Computed values

Task: estimate the HSE06 result for Zr2N2Te in Immm.
Answer: strong-absorption edge at α = 10 × 10⁴ cm⁻¹ 3.165 eV, reflectance R at λ = 589 nm 25.74 %, n(589 nm) 3.058, extinction coefficient at 589 nm 0.066, n(193 nm) 2.132 and extinction coefficient at 193 nm 1.648

Q: What does HSE06+D3 give for C6H6N2O2 in Pna21 (at 4 GPa)?
A: The calculated electronic band gap is 3.8 eV.

Q: What does r2SCAN give for ordered FrNa0.5Li0.5Se in P-4m2?
A: The 50th-percentile optical transition energy is 5.961 eV.

Q: What does PET-OMat-S (machine-learned potential) give for ScMo2AlIn3 in Cmmm (Cmmm order with 50% unlike pairs)?
A: The vt (polycrystal) is 2.888 km/s and the θD^el is 355.8 K.

Q: What does HSE06 give for NiPO4 (nickel(III) phosphate) in I41md?
A: The calculated electronic band gap is 2.0 eV.

Task: estimate the optB88-vdW result for Nb3Cr in Immm (remark: doubtful: it includes the strain energy of another functional's geometry).
Answer: total-energy difference E − E_C2/m -0.54 meV per atom

Q: What does rev-vdW-DF2+SOC give for CrCo5 in P4/mmm?
A: The electronic density of states near the Fermi level (within about 0.2 eV) is 1.411 states/eV per atom, the largest local magnetic moment (spin contribution) is 1.538 μ_B and the maximum absolute local orbital moment is 0.067 μ_B.

Q: What does LDA give for an ultrathin sheet of ordered PbSe0.5Te0.5 (on the lattice of Sn2SeTe)?
A: The calculated lowest direct band-gap energy E_dir is 0.669 eV.

Task: estimate the r2SCAN result for Ba3SiS in Imma.
Answer: hole effective mass (harmonic mean over directions) 0.716 mₑ, Hill-averaged shear modulus GH 10.57 GPa, Hill-averaged Young's modulus 28.20 GPa, ν_VRH 0.334 and polycrystalline longitudinal elastic wave velocity vl 3.309 km/s

Task: estimate the PET-OMat-S (machine-learned potential) result for Re5Fe in Cmmm.
Answer: Hill-averaged shear modulus GH 136.3 GPa, Hill-averaged Young's modulus 356.9 GPa, ν_VRH 0.309, polycrystalline longitudinal elastic wave velocity vl 5.096 km/s, vt (polycrystal) 2.679 km/s and θD^el 366.8 K

Q: What does PET-OMat-S (machine-learned potential) give for La4CuO7 in C2/m (at 10 GPa)?
A: The atomic volume is 14 Å^3/atom.

Task: estimate the HSE06 result for Ag2POF5 in Imm2 (remark: doubtful: two programs disagree under PBEsol).
Answer: hole effective mass (harmonic mean over directions) 8.590 mₑ

Q: What does HSE06 give for MgHg2ZnTe4 in P-4m2 (+0.5% uniaxial strain along [001])?
A: The atomic volume is 33 Å^3/atom.

Q: What does PBE0 give for Rb2KNbO4 in I-42m?
A: The calculated electronic band gap is 5.4 eV.

Task: estimate the HSE06 result for Sc4Pd3In in R-3m.
Answer: formation enthalpy -0.9 eV atom⁻¹

Q: What does r2SCAN+D3(BJ) give for C4H4S2 in P21?
A: The atomic volume is 14 Å^3/atom.